First-principles data

V_O near the a-Y$_{2}$O$_{3}$/a-SiO$_{2}$ interface, a-Y$_{2}$O$_{3}$ side, 3.7 Å from interface 1, site with 3 Y nearest neighbors by TASK (remark: one site in one model; a lower structure may be missing; the same calculation in HSE06 missed its lab check) => transition level above valence band of amorphous Y2O3 (+2/+1) 3.76 eV